Simulation summary

ordered Mg<sub>0.5</sub>Zn<sub>0.5</sub>S<sub>0.75</sub>Te<sub>0.25</sub> (Amm2, no. 38), at 1 GPa / hybrid DFT (HSE06) / theoretical bandgap energy: 2.02 eV
SiCl<sub>4</sub> (I-42m, no. 121) / SevenNet-l3i5+D3(BJ) (machine-learned potential) / V/N: 29.4 Å³/atom
MgPb4Se3S2 (Immm) / PET-MAD-S 1.6 (machine-learned potential) (remark: doubtful: the cell and its end members may not have kept one structure) / mixing energy relative to MgPb<sub>4</sub>S<sub>5</sub> and MgPb<sub>4</sub>Se<sub>5</sub> in the Immm structure: 8.310 meV per atom
NbW<sub>5</sub>V<sub>2</sub> (I4/mmm, no. 139) / DFT (PBEsol) / elastic stiffness constant C<sub>33</sub>: 464.2 GPa / elastic stiffness constant C<sub>44</sub>: 98.84 GPa / Poisson's ratio from the Hill-averaged bulk and shear moduli: 0.318 / longitudinal sound velocity v<sub>l</sub> (polycrystalline): 5.295 km/s / isotropic aggregate V<sub>S</sub>: 2.736 km/s / Debye temperature from elastic constants: 368.4 K
Y<sub>2</sub>Se<sub>3</sub> (C2/c, no. 15) / PET-OMat-S (machine-learned potential) / VRH shear modulus G: 29.19 GPa / Young's modulus (Voigt–Reuss–Hill average): 72.15 GPa / Poisson's ratio from the Hill-averaged bulk and shear moduli: 0.236 / longitudinal sound velocity v<sub>l</sub> (polycrystalline): 4.224 km/s / isotropic aggregate V<sub>S</sub>: 2.483 km/s / Debye temperature from elastic constants: 266.4 K
Ca6MgCd3InGa (I4mm) / DFT (PBEsol) / theoretical bandgap energy: 0.00 eV
CuGaC<sub>4</sub>N<sub>4</sub> (P-43m, no. 215), -0.75% uniaxial strain along [111] / DFT (PBEsol) / V/N: 19.4 Å³/atom
rhombohedral YAuF6 (R-3) / SevenNet-l3i5 (machine-learned potential) (remark: doubtful: it relaxed to a cell whose proportions differ from the given one's by over 8%) / lowest zone-centre optic mode frequency (negative when imaginary): -163.3 1/cm